DFT results

bare Ir(111), C atom (in C4H10NSi; bonded to 2 H, N and C; one of 2 alike) of reacted SiH3(NEt2) (split into C4H10NSi (on Ir) and 3 × H (on Ir)), coverage 0.98 per nm² by PBEsol ΔSCF on r²SCAN+rVV10 geometries (remark: not checked against measurements; other products may be lower; the hole is probably overscreened in this small cell; a charge-transfer final state, so the main line may lie higher) => core-level C 1s binding-energy shift (relative to C bonded to 2 H, N and C in gaseous SiH3(NEt2), after adding the adsorbate-free surface's work function) -0.16 eV
unfunctionalized (10-10) face of ZnO in the wurtzite structure, C atom (in C9H24HfN3; bonded to 3 H and N; one of 3 alike) of the adsorbed product of the step Hf(NEtMe)4 → Hf(NEtMe)3* + NEtMe*, coverage 0.75 per nm² by HSE06 ΔSCF on r²SCAN+rVV10 geometries (remark: not checked against measurements; the product may have lower forms) => EB(C 1s) − EB(C 1s of C bonded to 3 H and one N in gaseous TEMAH) 0.06 eV
alpha-aluminum oxide (No. 167), C–N defect pair (C_{O}–N_{O}), charge -1, atom: C with 1 N at 1.85 Å and 4 Al at 1.90 to 2.08 Å, part of the defect by PBEsol ΔSCF on r²SCAN geometries (remark: such values missed their lab check; less sure, as charge may have moved towards the hole) => ΔEB(C 1s) relative to C_Al (q = +1) -9.91 eV
bare W(110) slab, C atom (in C2H5; bonded to 2 H and C, and to 3 W of the surface) of reacted EtI (split into C2H5 (on W) and I (on W)), coverage 0.88 per nm² by r²SCAN ΔSCF on r²SCAN+rVV10 geometries (remark: not checked against measurements; other products may be lower) => core-level C 1s binding-energy shift (relative to C bonded to 2 H, C and I in gaseous EtI, after adding the adsorbate-free surface's work function) -1.76 eV, initial-state part of the C 1s shift (relative to C bonded to 2 H, C and I in gaseous EtI, after adding the adsorbate-free surface's work function) 1.21 eV, final-state (screening) part of the C 1s shift (relative to C bonded to 2 H, C and I in gaseous EtI, after adding the adsorbate-free surface's work function) -2.97 eV